First-principles data

A neutral As-on-P antisite (site 5 of 5) in B6P5As (Cm) (36-atom cell) was studied in SCAN, where its calculated largest energy gap near the Fermi level equals 1.415 eV and its calculated energy separation between the highest filled and lowest empty states equals 1.415 eV.